Crystal  Case  Method  F vibrational frequency (lower of two transverse modes, frozen lattice) [cm⁻¹]  Frozen-host vibration frequency of the fluorine atom for the harder of its two modes transverse to the path [cm⁻¹]
transition state for diffusion of F into the Si-terminated tetragonal MoSi2(112) surface  1.2 fluorine atoms nm⁻², on the path linking the energetically preferred shallow (≤ 2.15 Å) and deeper (2.15–4.3 Å) subsurface positions  rev-vdW-DF2  203  561
the transition state for diffusion of F into the Al-terminated γ-TiAl(110) surface  indices of the four-atom cell, 1.5 F atoms/nm², between its most stable site on the surface and that up to 2.15 Å deep  rev-vdW-DF2  248  488